Computed values

Calculations on a Si atom (in C4H12NOSi; bonded to H, O and N, and to O of the surface) of the adsorbed product of the step O-SiH2(NEt2)* + N2O → O-SiH(NEt2)(OH)* + N2 (earlier: SiH2(NEt2)2 binds at O-H and loses NEt2 as HNEt2) on (101)-oriented α-cristobalite SiO₂ with a single-silanol surface concentration of 4.9 × 10¹⁴ cm⁻² (coverage 0.61 per nm²) with r2SCAN on r2SCAN+rVV10 geometries (remark: the product may have lower forms) yield a Bader atomic charge q(Si) in the electronic ground state of 3.04 e, a Bader atomic charge q(Si) in the core-hole final state, hole charge counted of 2.93 e and a ΔN_Bader of the adsorbate (core-hole state minus ground state, overestimates charge transfer) of 0.22. Calculations on a surface Si atom (bonded to 3 Si, and to F of the adsorbate; level with the adsorbate-free surface's top heavy atom; one of 2 alike) beside reacted ClF3 (split into ClF (with no bond to the surface) and 2 × F (on Si)) on H/Si(111) (1 ML, one H on each top Si) (coverage 0.87 per nm²) with r2SCAN on r2SCAN+rVV10 geometries (remark: other products may be lower) yield a Bader atomic charge q(Si) in the electronic ground state of 0.75 e and a Bader atomic charge q(Si) in the core-hole final state, hole charge counted of -0.33 e.